First-principles data

With r2SCAN, we obtain for LaRhPdSnAs (P4/nmm) an imaginary part of the interband dielectric function at 3 eV of 9.4 and an imaginary part of the interband dielectric function at 5 eV of 8.2. With r2SCAN, we obtain for Au4MgY (C2/m, No. 12) an imaginary part of the interband dielectric function at 3 eV of 7.4 and an imaginary part of the interband dielectric function at 5 eV of 6.7. With r2SCAN, we obtain for Zn6Au2Ba (P4/mmm, No. 123) an imaginary part of the interband dielectric function at 3 eV of 5.1 and an imaginary part of the interband dielectric function at 5 eV of 3.1. With r2SCAN, we obtain for GaCuMg14 (P-6m2, No. 187) an imaginary part of the interband dielectric function at 0.5 eV of 149, an imaginary part of the interband dielectric function at 0.75 eV of 114, an imaginary part of the interband dielectric function at 1 eV of 76, an imaginary part of the interband dielectric function at 1.25 eV of 59, an imaginary part of the interband dielectric function at 1.5 eV of 39 and an imaginary part of the interband dielectric function at 2 eV of 13.